When trigonal TiSnS$_{4}$ in P$\bar{3}$m1 (constrained to the ZrSnS$_{4}$ lattice) is calculated with GW (G0W0@LDA), the theoretical electronic band gap is 1.2 eV.